Simulation summary

* [Zr(C2H3O2)(OH)4(H2O)]− in water, octahedral, singlet, ligand bound by 1 carboxyl O; ligand, in any protonation state: acetate: B3LYP-D4/C-PCM with 12 explicit outer waters mean coordination bond length ⟨Zr–O(carboxyl)⟩ 2.181 angstrom, d_avg(Zr–OH) 2.062 angstrom, average zirconium–water bond length 2.393 angstrom, number of solute–H···OH₂ hydrogen bonds to the outer waters 5, number of hydrogen bonds donated to the solute by outer-shell water molecules 9